First-principles data

formula & case & functional & remark & result \\
\hline
aqueous cleavage of the Si-Si bond of SiF-Si at a corner of a ten-atom cage cut from silicon and capped with H, as on a (111) face (a cluster model of silicon) by acid hydrolysis with H3O⁺ & with 3 extra explicit water molecules and 1 M etchant, via an associative route & LC-ωPBE-D3(BJ)/SMD//B3LYP-D4 & this method missed its lab check; rough, as its top isn't a saddle; a lower path may exist; probably too high, as the hydronium must stay beside the bond & Δ‡G at 25 °C (greatest increase from the reactants or any preceding local minimum) 185.9 kJ mol⁻¹; decadic logarithm of the Eyring–Polanyi rate per bond in s⁻¹ at 25 °C with etchant at 1 mol dm⁻³ -19.8 \\
water-induced rupture of the Si–Si bond in the model SiGe cluster Si(OH)$_3$-Si(SiH$_3$)(GeH$_3$)$_2$ in aqueous medium & +3 explicit H2O, pure H2O, associative & ωB97M-V/SMD//B3LYP-D4 & this method missed its lab check & Δ‡G at 25 °C (greatest increase from the reactants or any preceding local minimum) 83.9 kJ mol⁻¹; per-bond log10 TST rate (rate in s⁻¹) in water alone at T = 25 °C -1.9 \\